compound, space group, theory, remark, highest zone-center phonon frequency [cm-1]
Ni₂SnSb, Pmmn, SevenNet-0 (machine-learned potential), without LO-TO splitting, 215
YRh₂GaSi, P4/nmm, PET-OMat-S (machine-learned potential), without LO-TO splitting, 422
Ca₂HfIr₃, P6₃/mmc, PET-OMat-S (machine-learned potential), without LO-TO splitting, 246
Ta₃In, P4/mmm, PBEsol, without LO-TO splitting, 184
SrMgAu₂Zn₂, P3̄m1, PBEsol, without LO-TO splitting, 221
Cs2SnBr4I2, I4/mmm, PBEsol, without LO-TO splitting, 198
SrAg₂GaSi, I4mm, PET-OMat-S (machine-learned potential), without LO-TO splitting, 265
Ta₃Nb₈, C2/m, PET-OMat-S (machine-learned potential), without LO-TO splitting, 191
Si5CGe4, Cm, PBEsol, without LO-TO splitting, 615
Sc₂Ag₂C, R3̄m, PET-OMAD-S (machine-learned potential), without LO-TO splitting, 489
Cr₂WMoN₄, P6̄m2, r2SCAN, without LO-TO splitting, 627
Hf₅MnFe₄, P4/mmm, MACE-MPA-0 (machine-learned potential), without LO-TO splitting, 258
Sc5PtIn4, P4/mmm, PET-OMat-S (machine-learned potential), without LO-TO splitting, 247
NbW₂Mo, F4̄3m, MACE-MPA-0 (machine-learned potential), without LO-TO splitting, 241
SrCoNiP2, I-4m2, MACE-MPA-0 (machine-learned potential), without LO-TO splitting, 316
SnSi₃C, R3m, PBEsol, without LO-TO splitting, 729
AuAsTe, Pnma, PBEsol, without LO-TO splitting, 215
La₂SbTe₃, P4/nmm, PBEsol, without LO-TO splitting, 159
Pd2SeS3, P21, PBEsol, without LO-TO splitting, 458
Ca₂GeS₄, Fddd, PBEsol, without LO-TO splitting, 403
Sr2La4Sn3O2, I4/mmm, PBEsol, without LO-TO splitting, 263
HfNbCN, P3m1, PET-MAD-S 1.6 (machine-learned potential), without LO-TO splitting, 674
Sb₄SeTe₅, P2/m, MACE-MPA-0+D3(BJ) (machine-learned potential), without LO-TO splitting, 177
MnAu₂Ga, Fm3̄m, PBEsol, without LO-TO splitting, 172
CaAuInGa, C2/m, PBEsol, without LO-TO splitting, 202
Rb₂TeO₂F₄, I4/m, PBEsol, without LO-TO splitting, 804
BeCd₂O₃, Cmc2₁, PBEsol, without LO-TO splitting, 737
MgNiN, P4/mmm, PET-OMat-S (machine-learned potential), without LO-TO splitting, 838
BaFeP, P4/nmm, PBEsol, without LO-TO splitting, 411
Sc5Fe, C2/m, PBEsol, without LO-TO splitting, 259
WMoS₂Se₂, Pmc2₁, PET-OMat-S+D3(BJ) (machine-learned potential), without LO-TO splitting, 425
PdNiIn₂Bi, P3m1, PBEsol, without LO-TO splitting, 170